Calculations on the indium gallium aluminum arsenide In3Ga4Al5As12 in #82 with the study of doping limits (r2SCAN, against HSE06's band edges) yield a p-type doping limit above the valence-band top of -0.42 eV and a n-type doping limit below the conduction-band bottom of -0.28 eV.